vdW-DF-cx gives BiGeTe3 (R-3) a calculated excess of a free layer's least direct gap over its band gap of 0.24 eV, a depth of a free layer's highest filled level below the vacuum's of 5.319 eV, a step in the vacuum level across a free layer of 0.00 eV, a calculated excess of a free layer's band gap over the crystal's of 0.92 eV and a net moment of a free layer of 0 μB per nm².
r²SCAN+rVV10 gives tetradymite-type Bi2Te2Se (R-3m) a calculated excess of a free layer's least direct gap over its band gap of 0.31 eV, a depth of a free layer's highest filled level below the vacuum's of 5.65 eV, a step in the vacuum level across a free layer of 0.00 eV, a calculated excess of a free layer's band gap over the crystal's of 0.62 eV and a net moment of a free layer of 0 μB per nm².
r²SCAN+rVV10 predicts that AgSbBr4 (C2/c) has a calculated excess of a free layer's least direct gap over its band gap of 0.19 eV, a depth of a free layer's highest filled level below the vacuum's of 6.51 eV, a step in the vacuum level across a free layer of 0.00 eV, a calculated excess of a free layer's band gap over the crystal's of 0.22 eV and a net moment of a free layer of 0 μB per nm².
r²SCAN+rVV10 gives orthorhombic SnS (Pnma) a calculated excess of a free layer's least direct gap over its band gap of 0.07 eV, a depth of a free layer's highest filled level below the vacuum's of 4.95 eV, a step in the vacuum level across a free layer of 0.00 eV, a calculated excess of a free layer's band gap over the crystal's of 0.89 eV and a net moment of a free layer of 0 μB per nm².
r²SCAN+rVV10 gives Sr2SBr2 (P-3m1) a calculated excess of a free layer's least direct gap over its band gap of 0.35 eV, a depth of a free layer's highest filled level below the vacuum's of 7.49 eV, a step in the vacuum level across a free layer of 0.00 eV, a calculated excess of a free layer's band gap over the crystal's of 0.26 eV and a net moment of a free layer of 0 μB per nm².
r²SCAN+rVV10 gives CrSiTe3 (R-3) a calculated excess of a free layer's least direct gap over its band gap of 0.28 eV, a depth of a free layer's highest filled level below the vacuum's of 5.22 eV, a step in the vacuum level across a free layer of 0.00 eV, a calculated excess of a free layer's band gap over the crystal's of 0.14 eV and a net moment of a free layer of 15.0 μB per nm².
optB86b-vdW predicts that HgS2C2N2 (C2/m) has a calculated excess of a free layer's least direct gap over its band gap of 0.07 eV, a depth of a free layer's highest filled level below the vacuum's of 6.09 eV, a step in the vacuum level across a free layer of 0.00 eV, a calculated excess of a free layer's band gap over the crystal's of 0.31 eV and a net moment of a free layer of 0 μB per nm².
r²SCAN+rVV10 predicts that Ga2Se3 (P-3m1) (orbitals: Ga Se) has a calculated excess of a free layer's least direct gap over its band gap of 0.39 eV, a depth of a free layer's highest filled level below the vacuum's of 6.11 eV, a step in the vacuum level across a free layer of 0.00 eV, a calculated excess of a free layer's band gap over the crystal's of 0.15 eV and a net moment of a free layer of 0 μB per nm².
r²SCAN+rVV10 predicts that 4H-GaSe (orbitals: Ga Se) has a calculated excess of a free layer's least direct gap over its band gap of 0.09 eV, a depth of a free layer's highest filled level below the vacuum's of 6.07 eV, a step in the vacuum level across a free layer of 0.00 eV, a calculated excess of a free layer's band gap over the crystal's of 1.11 eV and a net moment of a free layer of 0 μB per nm².
r²SCAN+rVV10 predicts that InSbTe3 (R3m) has a calculated excess of a free layer's least direct gap over its band gap of 0.70 eV, a depth of a free layer's highest filled level below the vacuum's of 5.21 eV, a step in the vacuum level across a free layer of 0.48 eV, a calculated excess of a free layer's band gap over the crystal's of 0.34 eV and a net moment of a free layer of 0 μB per nm².
vdW-DF3-opt2 predicts that InGeSe3 (R-3) has a calculated excess of a free layer's least direct gap over its band gap of 0.00 eV, a depth of a free layer's highest filled level below the vacuum's of 6.12 eV, a step in the vacuum level across a free layer of 0.00 eV, a calculated excess of a free layer's band gap over the crystal's of 0.83 eV and a net moment of a free layer of 0 μB per nm².
r²SCAN+U+rVV10 gives MnGe2I6 (P-31m) a calculated excess of a free layer's least direct gap over its band gap of 0.23 eV, a depth of a free layer's highest filled level below the vacuum's of 6.05 eV, a step in the vacuum level across a free layer of 0.00 eV, a calculated excess of a free layer's band gap over the crystal's of 0.15 eV and a net moment of a free layer of 10.9 μB per nm².